orthorhombic TiGeSi (Cmcm, orthorhombic) by r²SCAN with the coupling to phonons -> linear specific heat coefficient γ$_{el}$ (r2SCAN, incl. any SOC correction) 1.96 mJ/(mol K²)
orthorhombic Ca$_{3}$HgO$_{4}$(021) slab (Pmmn, orthorhombic) by r²SCAN+rVV10 (remark: perhaps lowered by a distortion) -> γ$_{surf}$ 0.6 J m-2
rhombohedral Ba$_{3}$Mn$_{2}$RuO$_{9}$ (R3m, rhombohedral) by r²SCAN+U -> largest site-resolved magnetic moment 2.57 Bohr magnetons, μ$_{0M}$ 0.00 T
ZrNbSn (I4/mmm) by r²SCAN -> ρ$_{calc}$ 7.89 g cm⁻³, energy relative to the most stable decomposition products -10 meV per atom, cohesive energy of the solid 5.59 eV per atom, density of states at the Fermi level 0.50 per eV per atom
tetragonal Cu$_{2}$InGaTe$_{4}$ (I-4, tetragonal) by r²SCAN -> κ$_{L}$ along a at room temperature (BTE, r2SCAN) 7.93 W/m-K, r2SCAN lattice thermal conductivity κ$_{L}$ in the b direction at room temperature from the phonon Boltzmann equation 7.93 W/m-K, r2SCAN BTE lattice thermal conductivity along c at room temperature 7.68 W/m-K, Λ$_{50}$ at room temperature (phonon BTE, r2SCAN) 140.7 nm, isotropic average of the lattice thermal conductivity tensor at room temperature without isotopic disorder (phonon Boltzmann equation, r2SCAN meta-GGA) 7.96 W/m-K, proportion of heat-carrying phonon scattering due to four-phonon interactions in an r2SCAN BTE calculation at room temperature 14.7 %
orthorhombic Sc$_{6}$Fe$_{2}$Al(100) slab (Immm, orthorhombic) by r²SCAN -> work function Φ 2.9 eV
monoclinic YAl$_{3}$N$_{4}$ (Cm, monoclinic) by r²SCAN -> maximum over directions of the r2SCAN lattice thermal conductivity (LTC) at room temperature 43.18 W/m-K
tetragonal Zn$_{2}$GeSe$_{4}$ (I-42m, tetragonal) by r²SCAN -> V/N 25 A^3/atom